Compound  System  Theory  Remark  Result
amorphous InGaZnO4 of low density (4.75 g/cm³)  O atom (bonded to 1 In, 1 Ga and 1 Zn; 3.54 Å from the defect) at interstitial H (charge -1; as a hydroxyl; nearest metals Ga at 2.3 Å, In at 2.6 Å, Zn at 3.0 Å, Ga at 3.1 Å and In at 3.1 Å)  LAK on r²SCAN geometries  such values missed their lab check; a learned potential made the glass; metals trap two of the electrons, and in HSE06 such forms are almost never as stable as charge +1  ¹⁷O quadrupole coupling constant (C_Q) 4.44 MHz
non-crystalline In-Ga oxide of metal composition In:Ga = 3:1  O atom (bonded to 4 In at 2.08 to 2.35 Å), no defects, quench #3  r²SCAN  such values missed their lab check; a learned potential made the glass  ¹⁷O quadrupole coupling constant (C_Q) 4.12 MHz; η_Q 0.46
amorphous In-Ga-Zn oxide (In:Ga:Zn = 1:1:4)  O atom (bonded to 2 In, 1 Ga and 1 Zn at 1.82 to 2.57 Å), defect-free, quenched sample 4  LAK on r²SCAN geometries  such values missed their lab check; a learned potential made the glass  ¹⁷O quadrupole coupling constant (C_Q) 3.38 MHz
amorphous In-Ga-Zn oxide (In:Ga:Zn = 1:3:6)  O atom (bonded to 2 Ga and 2 Zn at 1.83 to 2.43 Å), defect-free, quenched sample 4  LAK on r²SCAN geometries  such values missed their lab check; a learned potential made the glass  ¹⁷O quadrupole coupling constant (C_Q) 3.54 MHz
a-InGaZnO (In:Ga:Zn = 4:2:3)  O atom (bonded to 3 In; 2.66 Å from the defect) at an O vacancy (charge 0; the missing O was bonded to 1 In, 1 Ga and 1 Zn; nearest metals Ga at 1.5 Å, In at 1.7 Å, Zn at 2.3 Å, In at 3.2 Å and Zn at 3.4 Å)  r²SCAN  such values missed their lab check; a learned potential made the glass  ¹⁷O quadrupole coupling constant (C_Q) 4.58 MHz; η_Q 0.64
a-InGaZnO (In:Ga:Zn = 3:1:2)  O atom (bonded to 2 In, 1 Ga and 1 Zn at 1.88 to 2.27 Å), no defects, quench #4  r²SCAN  such values missed their lab check; a learned potential made the glass; the sign means little, as η is near 1  ¹⁷O quadrupole coupling constant (C_Q) -2.24 MHz; η_Q 0.92
a-InGaZnO (In:Ga:Zn = 3:1:1)  O atom (bonded to 2 In and 2 Ga; 3.28 Å from the defect) at interstitial H (charge -1; as H on metal; nearest metals Ga at 1.6 Å, Ga at 2.1 Å, Ga at 3.1 Å, In at 3.2 Å and In at 3.2 Å)  HSE06 on r²SCAN geometries  such values missed their lab check; a learned potential made the glass; usually not the lowest form at this charge  ¹⁷O quadrupole coupling constant (C_Q) -2.31 MHz
a-InGaZnO (In:Ga:Zn = 3:2:1)  O atom (bonded to 2 In and 1 Ga at 1.86 to 2.11 Å) (the higher in coupling of 2 such), no defects, quench #2  LAK on r²SCAN geometries  such values missed their lab check; a learned potential made the glass  ¹⁷O quadrupole coupling constant (C_Q) 5.08 MHz
non-crystalline Ga-Zn oxide of metal composition Ga:Zn = 1:1  O atom (neighbours Ga at 1.87 Å (which has 4 O), Ga at 1.89 Å (4 O), Zn at 1.90 Å (4 O); 2.84 Å from the defect) at an O vacancy holding one H (charge +1; as H on metal; the missing O was bonded to 3 Ga; nearest metals Ga at 1.7 Å, Ga at 2.0 Å, Ga at 2.7 Å, Zn at 3.2 Å and Zn at 3.2 Å)  LAK on r²SCAN geometries  such values missed their lab check; a learned potential made the glass  ¹⁷O quadrupole coupling constant (C_Q) 5.50 MHz; η_Q 0.22
a-InGaZnO (In:Ga:Zn = 4:1:1)  O atom (bonded to 4 In; 3.11 Å from the defect) at an O vacancy (charge +2; the missing O was bonded to 4 In; nearest metals In at 2.2 Å, In at 2.2 Å, In at 2.7 Å, In at 3.4 Å and In at 3.7 Å)  LAK on r²SCAN geometries  such values missed their lab check; a learned potential made the glass; includes a lasting rearrangement of the glass  ¹⁷O quadrupole coupling constant (C_Q) -1.71 MHz
amorphous In-Zn oxide (In:Zn = 1:2)  O atom (bonded to 3 In and 1 Zn at 2.11 to 2.18 Å), defect-free, quenched sample 1  HSE06 on r²SCAN geometries  such values missed their lab check; a learned potential made the glass; the sign means little, as η is near 1  ¹⁷O quadrupole coupling constant (C_Q) 2.34 MHz
amorphous In-Ga oxide (In:Ga = 2:1)  O atom (of a hydroxyl; neighbours In at 2.11 Å (which has 5 O), In at 2.25 Å (5 O), In at 2.31 Å (6 O); H at 0.989 Å; 0.99 Å from the defect) at interstitial H (charge +1; as a hydroxyl; nearest metals In at 2.5 Å, In at 2.6 Å, Ga at 2.6 Å, In at 2.6 Å and In at 2.7 Å)  HSE06 on r²SCAN geometries  such values missed their lab check; a learned potential made the glass  ¹⁷O quadrupole coupling constant (C_Q) -4.31 MHz; η_Q 0.56
non-crystalline In-Ga oxide of metal composition In:Ga = 1:2  O atom (bonded to 3 Ga; 2.87 Å from the defect) (the higher in coupling of 2 such) at an O vacancy (charge 0; the missing O was bonded to 2 In and 1 Ga; nearest metals Ga at 1.6 Å, In at 1.9 Å, In at 2.4 Å, Ga at 3.0 Å and Ga at 3.4 Å)  r²SCAN  such values missed their lab check; a learned potential made the glass  ¹⁷O quadrupole coupling constant (C_Q) 6.38 MHz; η_Q 0.12
amorphous In2O3  O atom (bonded to 4 In; 3.65 Å from the defect) (the lower in coupling of 2 such) at an O vacancy (charge +2; the missing O was bonded to 3 In; nearest metals In at 2.2 Å, In at 2.6 Å, In at 2.7 Å, In at 3.4 Å and In at 3.7 Å)  LAK on r²SCAN geometries  such values missed their lab check; a learned potential made the glass; includes a lasting rearrangement of the glass  ¹⁷O quadrupole coupling constant (C_Q) -2.48 MHz